{"compound": "rubidium antimonide (RbSb2)", "space_group": "C2/m", "system": "carbon-on-antimony substitution (C_Sb), site 4i at 0.1 0 0.61", "method": "r2SCAN+rVV10 with HSE06 band edges", "no. of unpaired e⁻ (charge +1)": 0.00, "no. of unpaired e⁻ (charge 0)": 1, "no. of unpaired e⁻ (charge -1)": 0.00}